Computed values

a single Cu adatom at an A step (with a square microfacet) of Ti(0001) / transition-state theory on r2SCAN+rVV10 with PBEsol's prefactor (remark: this method missed its lab check on barriers) / periphery-diffusion hopping rate per path along the foot of the step at 25 °C 1e+07 s⁻¹ / periphery-diffusion hopping rate per path along the foot of the step at 100 °C 1.3e+08 s⁻¹ / periphery-diffusion hopping rate per path along the foot of the step at 250 °C 2.3e+09 s⁻¹ / periphery-diffusion hopping rate per path along the foot of the step at 400 °C 1.1e+10 s⁻¹
single In atom adsorbed at an A-type, square-microfaceted step of Ir(111) / transition-state theory on r2SCAN+rVV10 (remark: this method missed its lab check on barriers) / periphery-diffusion hopping rate per path along the foot of the step at 25 °C 4500 s⁻¹ / periphery-diffusion hopping rate per path along the foot of the step at 100 °C 270000 s⁻¹ / periphery-diffusion hopping rate per path along the foot of the step at 250 °C 2.9e+07 s⁻¹ / periphery-diffusion hopping rate per path along the foot of the step at 400 °C 3.9e+08 s⁻¹
single Nb atom adsorbed at an A-type, square-microfaceted step of Ag(111) / transition-state theory on r2SCAN+rVV10 (remark: this method missed its lab check on barriers; the adatom is metastable, as it's lower once it enters or rearranges the surface) / periphery-diffusion hopping rate per path along the foot of the step at 25 °C 7.1e+06 s⁻¹ / periphery-diffusion hopping rate per path along the foot of the step at 100 °C 9.3e+07 s⁻¹ / periphery-diffusion hopping rate per path along the foot of the step at 250 °C 1.7e+09 s⁻¹ / periphery-diffusion hopping rate per path along the foot of the step at 400 °C 8.9e+09 s⁻¹